Relaxed structures from a DFT study of these cases:
- Au on Si's site with added H near the interface of SiO2 on Si(001)
- Au on Si's site near the interface of SiO2 on Si(001)

They can include metastable forms and reference structures, such as a clean host or a free molecule. Learned potentials proposed many of the starting structures, and made any amorphous part.

A periodic cell (AuH6O86Si165, net moment 1 μB), relaxed in r2SCAN:
258
Lattice="12.1738 0 0 0 12.1738 0 -0.3008 0.1299 29.8115" pbc="T T T"
O 5.958 6.053 0.094
Si 9.332 11.237 0.114
O 3.791 1.384 0.197
Si 2.449 8.942 0.386
Si 2.24 0.918 0.523
O 10.392 10.073 0.464
Si 4.471 5.536 0.632
Si 11.714 7.671 0.62
Si 7.088 10.552 0.621
Si 5.269 1.916 0.684
Si 11.884 3.904 0.714
Si 7.442 6.602 0.67
Si 9.538 3.271 0.883
O 9.851 0.281 1.03
Si 2.298 10.976 1.657
Si 3.495 7.327 1.806
Si 6.089 0.071 1.909
Si 1.093 2.431 1.93
Si 7.174 8.575 1.923
Si 10.886 9.423 1.911
Si 8.389 4.949 2.032
Si 12.078 5.861 1.97
Si 4.799 3.722 2.066
Si 9.636 1.389 2.219
Si 0.492 10.415 3.144
Si 4.143 11.556 3.123
Si 1.741 6.635 3.244
Si 5.292 7.997 3.229
Si 2.892 3.13 3.307
Si 9.013 9.082 3.312
Si 7.77 0.687 3.428
Si 11.563 1.784 3.435
Si 6.614 4.274 3.409
Si 10.224 5.55 3.376
Si 1.095 8.546 4.525
Si 3.516 1.204 4.552
Si 5.956 6.17 4.636
Si 4.703 9.798 4.603
Si 8.408 10.949 4.644
Si 10.851 3.675 4.683
Si 2.336 4.913 4.709
Si 9.621 7.338 4.749
Si 12.109 12.109 4.702
Si 7.16 2.472 4.792
Si 1.761 0.585 6.016
Si 5.279 1.832 6.031
Si 0.497 4.299 6.035
Si 4.162 5.527 6.039
Si 7.763 6.737 6.045
Si 11.495 7.966 6.003
Si 2.889 9.153 5.965
Si 6.541 10.371 5.969
Si 10.237 11.546 6.002
Si 9.032 3.066 6.06
Si 1.134 2.442 7.345
Si 9.632 1.203 7.351
Si 4.714 3.679 7.398
Si 8.389 4.899 7.391
Si 12.073 6.13 7.376
Si 3.519 7.354 7.374
Si 7.139 8.576 7.367
Si 10.861 9.765 7.389
Si 2.318 10.942 7.403
Si 5.936 12.176 7.366
Si 7.784 0.627 8.692
Si 11.478 1.799 8.664
Si 6.558 4.277 8.741
Si 10.234 5.517 8.717
Si 8.98 9.202 8.682
Si 2.892 3.093 8.785
Si 1.712 6.716 8.757
Si 5.338 7.955 8.75
Si 0.493 10.348 8.793
Si 4.137 11.56 8.767
Si 10.881 3.619 9.994
Si 9.545 7.37 10.002
Si -0.091 0.046 10.106
Si 3.54 1.249 10.104
Si 7.191 2.441 10.063
Si 5.91 6.101 10.099
Si 8.406 11.016 10.083
Si 2.283 4.922 10.183
Si 1.063 8.484 10.155
Si 4.735 9.747 10.151
Si 9.057 3.063 11.35
Si 5.389 1.851 11.444
Si 7.767 6.729 11.397
Si 11.313 7.884 11.437
Si 10.238 11.653 11.445
Si 1.724 0.664 11.487
Si 0.411 4.268 11.495
Si 4.137 5.512 11.548
Si 2.905 9.079 11.506
Si 6.597 10.397 11.464
Si 11.137 5.811 12.601
Si 8.695 4.967 12.656
Si 10.806 9.781 12.738
Si 6.015 0.064 12.831
Si 9.713 1.353 12.819
Si 4.928 3.683 12.846
Si 7.203 8.55 12.784
Si 2.322 10.958 12.783
Si 1.217 2.513 12.893
Si 3.479 7.29 12.966
Si 9.018 9.204 14.127
Si 0.451 10.378 14.079
Si 4.156 11.55 14.128
Si 7.873 0.765 14.158
Si 11.536 1.997 14.245
Si 6.815 4.298 14.21
Si 5.387 7.98 14.157
Si 3.139 3.022 14.273
Au 1.604 6.685 14.424
Si 11.446 5.991 14.858
Si 6.097 6.184 15.445
Si 8.403 11.074 15.437
Si -0.114 12.204 15.441
Si 4.788 9.784 15.549
Si 3.638 1.106 15.629
Si 9.837 7.54 15.571
Si 0.913 8.669 15.637
Si 7.274 2.448 15.736
Si 2.603 4.815 15.674
Si 11.121 3.801 15.771
Si 8.024 6.624 16.658
Si 1.796 0.135 16.808
Si 2.827 9.364 16.812
Si 6.465 10.95 16.769
Si 10.257 11.555 16.788
Si 9.014 3.629 16.911
Si 5.606 1.091 16.982
Si 4.441 5.578 16.988
Si 0.839 4.318 17.126
Si 11.199 8.688 17.087
O 8.38 5.118 17.18
O 2.332 10.843 17.333
O 10.706 10.17 17.56
H 4.944 4.377 17.726
O 0.535 5.811 17.728
H 9.937 0.409 17.815
O 7.851 7.661 17.904
O 3.074 8.402 18.13
O 1.27 0.838 18.182
O 6.921 10.2 18.173
O 9.35 3.163 18.446
O 1.196 3.438 18.453
O 11.401 7.912 18.506
Si 4.18 7.302 18.629
Si 7.039 8.712 18.812
Si 11.824 6.417 18.932
O 5.538 8.137 18.959
O 10.503 5.512 19.111
Si 4.71 1.307 19.216
Si 1.657 2.064 19.153
O 3.267 2.075 19.329
Si 9.777 4.173 19.651
O 4.495 11.962 19.81
O 3.771 6.654 20.073
O 5.701 2.128 20.2
O 0.57 6.475 20.24
O 7.848 8.821 20.203
O 0.848 1.878 20.544
O 10.848 3.384 20.535
O 8.482 4.641 20.471
H 2.222 11.047 20.497
O 6.111 5.697 20.792
Si 3.552 11.375 21.016
O 8.057 1.469 21.086
O 8.742 11.13 21.139
O 10.631 0.837 21.182
Si 11.588 2.153 21.242
Si 4.721 6.326 21.356
Si 6.613 2.031 21.531
Si 7.319 4.928 21.533
H 2.158 8.588 21.531
Si 8.127 9.689 21.537
Si 9.14 0.42 21.669
O 4.172 10.028 21.668
Si 0.608 6.958 21.77
O 6.789 3.518 22.139
O 11.382 7.714 22.061
O 1.895 7.874 22.115
O 3.423 0.325 22.172
O 5.103 7.663 22.176
O 4.018 5.212 22.294
O 6.711 9.828 22.297
O 9.184 9.001 22.53
Si 5.241 9.218 22.572
O 5.912 1.081 22.655
O 0.713 5.633 22.684
O 11.803 2.61 22.779
O 7.817 5.851 22.77
O 3.912 2.666 23.149
Si 4.376 1.126 23.2
O 9.99 4.541 23.226
Si 10.411 8.242 23.229
O 9.018 0.508 23.281
Si 3.882 4.216 23.559
Si 11.009 3.477 23.893
Si 8.987 5.641 23.868
O 9.8 7.015 24.102
Si 1.069 5.265 24.21
O 11.278 9.171 24.24
O 4.982 9.401 24.169
O 2.459 4.474 24.27
O 11.283 0.203 24.467
Si 9.836 0.907 24.606
O 4.248 0.44 24.669
O 5.041 4.494 24.665
O 10.086 2.493 24.778
O -0.084 4.278 24.793
O 1.14 6.632 25.049
O 1.692 11.977 24.952
O 4.798 7.033 25.117
O 8.4 5.115 25.27
Si 5.429 8.485 25.434
O 7.057 8.476 25.588
Si 0.218 12.142 25.605
Si 3.085 12.267 25.744
Si 4.937 5.6 25.843
O 9.043 0.416 25.9
Si 11.172 9.375 25.853
O 9.579 9.416 26.117
O -0.243 10.744 26.322
O 0.308 1.314 26.543
Si 1.114 7.366 26.484
O 2.252 8.518 26.487
O 11.858 8.123 26.639
Si 8.056 9.246 26.618
O 2.903 1.388 26.713
Si 7.741 5.059 26.737
O 6.27 5.727 26.737
O 3.313 10.998 26.715
O 3.663 5.239 26.751
O 7.43 10.729 26.817
O 4.812 8.96 26.859
O 7.447 3.533 27.167
Si 3.319 9.47 27.239
Si 8.245 12.077 27.184
Si 1.549 1.923 27.437
O 1.737 3.543 27.595
O 1.384 6.208 27.606
O 7.231 1.019 27.743
Si 2.469 4.995 27.803
O 8.714 5.851 27.767
O 8.137 8.447 28.018
Si 7.258 2.501 28.388
O 9.291 11.727 28.365
Si 8.718 7.135 28.79
O 3.01 9.373 28.828
O 1.254 1.206 28.862
H -0.192 4.277 29.117
O 5.865 2.609 29.225
H 6.003 10.47 29.186
O 8.532 2.771 29.34
O 3.155 5.125 29.266
O 10.25 7.415 29.31
O 0.651 8.451 29.796

A periodic cell (AuH6O86Si165, charge -3), relaxed in r2SCAN:
258
Lattice="12.1738 0 0 0 12.1738 0 -0.3008 0.1299 29.8115" pbc="T T T"
O 5.972 6.065 0.086
Si 9.354 11.247 0.115
O 3.812 1.391 0.192
Si 2.458 8.947 0.41
Si 2.264 0.924 0.547
O 10.424 10.096 0.472
Si 4.487 5.552 0.647
Si 11.729 7.677 0.635
Si 7.113 10.563 0.636
Si 5.287 1.921 0.7
Si 11.908 3.908 0.735
Si 7.456 6.611 0.68
Si 9.561 3.286 0.889
O 9.869 0.32 0.988
Si 2.321 10.982 1.682
Si 3.519 7.34 1.828
Si 6.114 0.081 1.928
Si 1.123 2.437 1.949
Si 7.203 8.583 1.935
Si 10.911 9.431 1.923
Si 8.419 4.964 2.037
Si 12.11 5.868 1.981
Si 4.826 3.735 2.074
Si 9.665 1.399 2.214
Si 5.326 8.008 3.248
Si 0.513 10.416 3.166
Si 4.172 11.561 3.15
Si 2.922 3.141 3.32
Si 1.765 6.643 3.265
Si 9.043 9.086 3.327
Si 7.812 0.69 3.432
Si 11.587 1.777 3.443
Si 6.65 4.286 3.415
Si 10.256 5.55 3.387
Si 3.549 1.222 4.567
Si 5.997 6.179 4.65
Si 1.128 8.551 4.551
Si 4.75 9.806 4.635
Si 10.89 3.672 4.69
Si 2.372 4.919 4.731
Si 8.443 10.956 4.662
Si -0.043 12.111 4.728
Si 7.217 2.484 4.79
Si 9.662 7.342 4.761
Si 1.785 0.611 6.029
Si 5.339 1.843 6.022
Si 11.528 7.97 6.031
Si 2.931 9.158 5.988
Si 6.594 10.375 6.011
Si 10.261 11.549 6.045
Si 9.082 3.067 6.079
Si 0.528 4.306 6.057
Si 4.207 5.531 6.055
Si 7.809 6.736 6.064
Si 5.991 0.033 7.381
Si 9.678 1.217 7.399
Si 1.151 2.455 7.379
Si 4.783 3.676 7.398
Si 8.45 4.899 7.411
Si -0.061 6.134 7.402
Si 3.568 7.358 7.394
Si 7.201 8.565 7.407
Si 10.887 9.758 7.428
Si 2.366 10.972 7.395
Si 7.829 0.64 8.745
Si 11.495 1.849 8.742
Si 2.955 3.089 8.762
Si 6.626 4.268 8.756
Si 10.28 5.523 8.759
Si 1.759 6.725 8.769
Si 5.395 7.94 8.777
Si 9.037 9.147 8.767
Si 0.54 10.394 8.775
Si 4.187 11.586 8.755
Si -0.06 0.061 10.134
Si 3.56 1.248 10.112
Si 7.243 2.461 10.134
Si 10.915 3.686 10.107
Si 2.373 4.902 10.148
Si 6 6.079 10.125
Si 9.635 7.319 10.13
Si 1.133 8.551 10.117
Si 4.784 9.776 10.119
Si 8.445 10.997 10.112
Si 1.751 0.664 11.527
Si 5.389 1.855 11.466
Si 9.076 3.119 11.479
Si 0.543 4.313 11.505
Si 4.193 5.518 11.525
Si 7.82 6.678 11.506
Si 11.47 7.912 11.454
Si 2.981 9.101 11.463
Si 6.62 10.385 11.468
Si 10.272 11.627 11.473
Si 9.697 1.31 12.836
Si 0.013 6.154 12.819
Si 7.21 8.543 12.805
Si 10.868 9.768 12.776
Si 2.328 10.927 12.784
Si 5.996 12.215 12.829
Si 1.197 2.515 12.924
Si 4.781 3.644 12.868
Si 8.447 4.88 12.939
Si 3.502 7.306 12.871
Si 5.363 7.952 14.127
Si 9.021 9.2 14.115
Si 0.507 10.306 14.149
Si 4.151 11.502 14.132
Si 7.831 0.753 14.156
Si 11.506 1.921 14.242
Si 10.393 5.561 14.157
Si 6.565 4.226 14.274
Si 3.059 3.013 14.354
Au 1.763 6.645 14.352
Si 8.363 11.063 15.421
Si -0.101 12.151 15.434
Si 5.977 6.164 15.49
Si 9.77 7.434 15.461
Si 3.6 1.066 15.599
Si 10.982 3.773 15.62
Si 0.996 8.531 15.616
Si 4.74 9.722 15.551
Si 7.171 2.405 15.745
Si 2.601 4.862 15.704
Si 7.962 6.598 16.616
Si 10.249 11.468 16.736
Si 1.794 0.098 16.816
Si 2.764 9.362 16.84
Si 6.419 10.897 16.75
Si 8.944 3.579 16.855
Si 5.544 1.034 16.973
Si 0.756 4.324 16.966
Si 11.253 8.566 16.955
O 8.336 5.082 17.135
Si 4.4 5.504 17.102
O 10.614 10.011 17.4
O 2.405 10.868 17.41
O 0.388 5.774 17.637
H 9.975 0.253 17.845
H 5.1 4.463 17.93
O 7.81 7.597 17.914
O 1.255 0.8 18.197
O 3.067 8.423 18.187
O 6.887 10.154 18.168
O 0.963 3.396 18.333
O 9.274 3.122 18.413
O 11.335 7.874 18.453
Si 4.151 7.299 18.642
Si 11.711 6.367 18.848
Si 7.018 8.67 18.802
O 5.525 8.099 19.039
Si 1.57 2.107 19.067
O 10.364 5.51 19.073
Si 4.608 1.357 19.169
O 3.188 2.186 19.267
Si 9.683 4.152 19.593
O 4.361 12.037 19.825
O 3.704 6.725 20.146
O 5.613 2.151 20.187
O 0.434 6.341 20.189
O 7.843 8.813 20.198
O 0.796 1.931 20.498
O 10.756 3.405 20.523
O 8.395 4.592 20.453
H 2.147 11.005 20.562
O 6.068 5.72 20.808
Si 3.472 11.396 21.031
O 7.991 1.476 21.084
H 2.411 7.949 21.105
O 8.707 11.148 21.135
O 10.584 0.865 21.165
Si 11.54 2.187 21.192
Si 4.696 6.361 21.379
Si 6.535 2.035 21.499
Si 7.263 4.912 21.524
Si 8.12 9.691 21.515
Si 9.097 0.444 21.649
Si 0.552 6.931 21.667
O 4.208 10.105 21.685
O 1.753 8.002 21.809
O 6.709 3.514 22.141
O 11.34 7.652 22.078
O 3.329 0.34 22.209
O 5.062 7.692 22.22
O 4.002 5.242 22.328
O 6.728 9.811 22.323
O 9.199 9.034 22.512
O 5.85 1.072 22.628
Si 5.235 9.255 22.578
O 11.773 2.636 22.739
O 0.764 5.656 22.651
O 7.776 5.832 22.765
Si 4.324 1.128 23.194
O 3.885 2.679 23.179
O 9.975 4.574 23.214
Si 10.39 8.237 23.221
O 9.005 0.533 23.272
Si 3.873 4.23 23.576
Si 10.998 3.504 23.858
Si 8.951 5.65 23.858
O 9.732 7.041 24.108
Si 1.07 5.295 24.181
O 11.276 9.156 24.232
O 4.98 9.432 24.185
O 2.456 4.499 24.299
O 11.283 0.232 24.464
Si 9.832 0.932 24.589
O 4.238 0.446 24.674
O 5.038 4.505 24.68
O 10.085 2.519 24.759
O -0.092 4.309 24.753
O 1.129 6.659 25.033
O 1.684 11.99 24.959
O 4.793 7.05 25.126
O 8.381 5.111 25.264
Si 5.426 8.505 25.438
O 7.053 8.487 25.597
Si 0.21 12.159 25.607
Si 3.079 12.272 25.749
Si 11.169 9.378 25.84
O 9.053 0.438 25.893
Si 4.936 5.618 25.853
O 9.577 9.426 26.104
O -0.253 10.752 26.306
Si 1.112 7.372 26.479
O 2.255 8.518 26.494
O 0.309 1.32 26.561
O 11.858 8.135 26.637
Si 8.059 9.258 26.619
O 2.903 1.391 26.719
Si 7.74 5.074 26.741
O 6.272 5.748 26.741
O 3.3 11 26.718
O 3.667 5.255 26.764
O 7.439 10.746 26.802
O 4.811 8.973 26.868
O 7.44 3.551 27.174
Si 8.263 12.088 27.181
Si 3.317 9.475 27.253
Si 1.555 1.924 27.458
O 1.75 3.546 27.606
O 1.377 6.204 27.59
O 7.256 1.035 27.741
Si 2.473 5.004 27.816
O 8.723 5.875 27.752
O 8.153 8.462 28.017
Si 7.273 2.514 28.399
O 9.308 11.715 28.352
Si 8.73 7.147 28.8
O 3.013 9.378 28.837
O 1.271 1.201 28.877
H -0.169 4.273 29.133
O 5.878 2.608 29.228
H 6.039 10.484 29.193
O 8.553 2.796 29.332
O 3.158 5.152 29.273
O 10.266 7.426 29.307
O 0.665 8.455 29.794

A periodic cell (AuH6O86Si165, charge -3), relaxed in r2SCAN:
258
Lattice="12.1738 0 0 0 12.1738 0 -0.3008 0.1299 29.8115" pbc="T T T"
O 5.979 6.082 0.076
Si 9.37 11.255 0.119
O 3.818 1.407 0.179
Si 2.463 8.958 0.404
Si 2.272 0.934 0.538
O 10.447 10.112 0.477
Si 4.491 5.567 0.628
Si 11.735 7.684 0.631
Si 7.129 10.578 0.636
Si 5.292 1.941 0.689
Si 11.924 3.926 0.725
Si 7.463 6.635 0.666
Si 9.575 3.306 0.882
O 9.886 0.342 0.973
Si 2.338 10.995 1.675
Si 3.532 7.355 1.819
Si 6.128 0.103 1.916
Si 1.14 2.454 1.937
Si 7.217 8.599 1.932
Si 10.929 9.44 1.925
Si 8.435 4.99 2.024
Si 12.126 5.883 1.979
Si 4.837 3.756 2.063
Si 9.683 1.417 2.204
Si 4.19 11.58 3.141
Si 5.34 8.025 3.242
Si 0.534 10.428 3.163
Si 2.938 3.161 3.312
Si 1.783 6.661 3.261
Si 9.059 9.103 3.323
Si 7.829 0.71 3.419
Si 11.606 1.796 3.431
Si 6.667 4.309 3.399
Si 10.271 5.572 3.381
Si 1.152 8.57 4.548
Si 3.571 1.242 4.558
Si 6.019 6.2 4.642
Si 4.77 9.827 4.626
Si 10.914 3.693 4.678
Si 2.395 4.939 4.725
Si 8.465 10.979 4.652
Si -0.018 12.131 4.714
Si 7.24 2.509 4.772
Si 9.684 7.364 4.757
Si 1.808 0.632 6.019
Si 5.367 1.869 6.007
Si 0.552 4.327 6.048
Si 4.232 5.554 6.047
Si 11.552 7.993 6.027
Si 2.956 9.18 5.984
Si 6.618 10.398 5.998
Si 10.287 11.57 6.029
Si 9.107 3.09 6.061
Si 7.833 6.759 6.057
Si 6.019 0.061 7.364
Si 9.71 1.242 7.378
Si 1.183 2.478 7.371
Si 4.814 3.7 7.387
Si 8.483 4.92 7.398
Si -0.033 6.157 7.395
Si 3.597 7.381 7.388
Si 7.231 8.595 7.396
Si 10.915 9.788 7.422
Si 2.39 10.996 7.389
Si 7.864 0.669 8.719
Si 11.525 1.872 8.728
Si 6.661 4.292 8.741
Si 4.214 11.62 8.739
Si 2.991 3.116 8.755
Si 10.311 5.542 8.75
Si 1.785 6.75 8.763
Si 5.428 7.972 8.765
Si 9.066 9.18 8.761
Si 0.567 10.423 8.776
Si -0.026 0.097 10.133
Si 3.598 1.279 10.107
Si 7.286 2.481 10.112
Si 10.956 3.704 10.095
Si 2.403 4.927 10.141
Si 6.039 6.11 10.103
Si 9.673 7.345 10.113
Si 1.162 8.576 10.111
Si 4.82 9.815 10.101
Si 8.482 11.043 10.099
Si 5.443 1.879 11.448
Si 3.02 9.139 11.439
Si 6.655 10.438 11.448
Si 1.784 0.716 11.526
Si 9.119 3.128 11.462
Si 0.577 4.332 11.501
Si 4.235 5.555 11.495
Si 7.86 6.708 11.485
Si 11.5 7.928 11.452
Si 10.305 11.671 11.474
Si 6.045 0.081 12.843
Si 4.83 3.681 12.82
Si 0.054 6.169 12.82
Si 3.561 7.348 12.837
Si 7.265 8.595 12.76
Si 10.901 9.801 12.759
Si 2.375 10.974 12.755
Si 9.74 1.347 12.863
Si 8.483 4.889 12.9
Si 1.238 2.56 12.954
Si 10.407 5.564 14.122
Si 5.425 8.026 14.068
Si 9.053 9.248 14.101
Si 0.556 10.345 14.105
Si 4.178 11.561 14.128
Si 7.88 0.783 14.201
Si 6.609 4.255 14.23
Si 11.549 1.945 14.297
Si 3.132 3.093 14.332
Au 1.836 6.634 14.319
Si 6.118 6.247 15.383
Si 9.823 7.454 15.388
Si 1.104 8.559 15.521
Si 4.804 9.771 15.521
Si 8.416 11.083 15.475
Si -0.075 12.135 15.458
Si 3.593 1.117 15.597
Si 10.921 3.808 15.651
Si 2.805 5.004 15.689
Si 7.145 2.451 15.757
Si 8.037 6.663 16.581
Si 1.823 0.088 16.823
Si 11.382 8.465 16.828
Si 2.841 9.367 16.791
Si 6.438 10.959 16.767
Si 10.334 11.353 16.8
Si 8.891 3.626 16.874
O 1.865 4.33 16.883
Si 5.507 1.093 16.993
Si 4.633 5.595 17.032
O 8.352 5.155 17.162
Si 0.343 4.326 17.385
O 10.729 9.868 17.407
O 2.47 10.86 17.379
H 5.299 4.52 17.843
O 7.811 7.698 17.836
H 10.093 0.083 17.96
O 3.134 8.403 18.12
O 1.27 0.713 18.235
O 11.58 7.565 18.189
O 6.872 10.222 18.198
O 9.235 3.139 18.42
O 0.479 3.171 18.555
Si 4.241 7.313 18.605
Si 11.761 6.071 18.758
Si 7.042 8.726 18.792
O 5.565 8.145 19.096
Si 4.487 1.435 19.177
Si 1.427 2.014 19.152
O 10.298 5.507 19.213
O 3.047 2.259 19.275
Si 9.63 4.109 19.656
O 4.245 12.104 19.807
O 0.487 6.201 20.113
O 3.717 6.688 20.064
O 5.499 2.207 20.211
O 7.908 8.83 20.163
O 8.322 4.513 20.498
O 0.736 1.747 20.612
O 10.679 3.32 20.582
H 2.129 10.916 20.581
O 6.042 5.723 20.831
H 2.401 7.867 20.96
Si 3.435 11.388 21.026
O 7.905 1.497 21.088
O 10.493 0.809 21.234
O 8.569 11.171 21.198
Si 11.475 2.108 21.256
Si 4.641 6.335 21.352
Si 6.446 2.049 21.504
Si 8.121 9.657 21.522
Si 7.207 4.892 21.563
Si 0.561 6.853 21.574
Si 8.985 0.459 21.697
O 1.762 7.93 21.681
O 4.276 10.148 21.652
O 11.364 7.605 21.996
O 3.253 0.311 22.218
O 6.616 3.512 22.188
O 4.931 7.668 22.214
O 3.934 5.203 22.277
O 6.745 9.634 22.357
O 9.274 9.05 22.461
O 5.778 1.047 22.607
O 0.756 5.623 22.62
Si 5.206 9.216 22.568
O 11.734 2.594 22.787
O 7.744 5.82 22.786
Si 4.259 1.107 23.188
O 3.826 2.658 23.178
O 9.949 4.554 23.2
Si 10.441 8.209 23.157
O 8.904 0.594 23.318
Si 3.833 4.217 23.551
Si 8.95 5.649 23.846
Si 10.97 3.502 23.878
O 9.753 7.032 24.048
Si 1.049 5.296 24.16
O 11.322 9.114 24.186
O 4.938 9.419 24.171
O 2.431 4.497 24.298
O 11.22 0.241 24.466
Si 9.78 0.962 24.613
O 5.014 4.511 24.635
O 4.2 0.428 24.669
O 10.056 2.542 24.805
O -0.12 4.329 24.75
O 1.639 12.003 24.938
O 1.115 6.669 24.997
O 4.776 7.045 25.133
O 8.41 5.132 25.271
Si 5.402 8.506 25.428
O 7.03 8.49 25.58
Si 0.166 12.161 25.592
Si 3.033 12.268 25.736
Si 4.926 5.6 25.83
Si 11.163 9.359 25.788
O 9.022 0.465 25.924
O 9.563 9.418 26.017
O 11.897 10.737 26.269
Si 1.095 7.365 26.452
O 2.237 8.512 26.484
O 0.275 1.311 26.565
O 11.838 8.124 26.613
Si 8.06 9.255 26.581
O 2.871 1.39 26.703
Si 7.745 5.061 26.734
O 3.666 5.222 26.749
O 6.268 5.715 26.714
O 3.249 10.998 26.706
O 7.44 10.739 26.799
O 4.792 8.989 26.853
O 7.459 3.529 27.154
Si 3.293 9.475 27.24
Si 8.249 12.082 27.202
Si 1.529 1.92 27.452
O 1.734 3.54 27.608
O 1.37 6.192 27.555
O 7.245 1.019 27.789
Si 2.467 4.997 27.8
O 8.71 5.857 27.767
O 8.187 8.456 27.975
Si 7.279 2.519 28.401
O 9.312 11.701 28.351
Si 8.737 7.151 28.787
O 3.008 9.38 28.826
O 1.265 1.197 28.875
H -0.157 4.303 29.125
O 5.881 2.641 29.221
H 6.062 10.493 29.189
O 8.558 2.816 29.331
O 3.155 5.171 29.256
O 10.27 7.426 29.306
O 0.67 8.465 29.791
